First-principles data

With DFT (LDA), we obtain for Hf(Ta) (site 1 of 2) in 6R-TaS2 (R3m) (1/8 substitution) (remark: doubtful: the cells may differ in a second way, such as a distortion that only some of them made, so their differences needn't come from the stated change) a DOS near E_F (about ±0.4 eV) of 0.466 states/eV per atom.